First-principles data

rVV10 run on NbWTe4 (P-3m1), neutral Te vacancy (site 4 of 4), 48-atom cell, from the pure elements finished: formation energy = 1.74 eV